r2SCAN run on SrCaO4 (space group C2, #5), La_{Ca} defect, 1 in 9 finished: net spin magnetisation per cell = 1 μ_B, highest spin moment of any atom = 0.521 μ_B
r2SCAN run on Y2Fe3RuAs2P2 (space group C2, #5) finished: computed band gap = 0.00 eV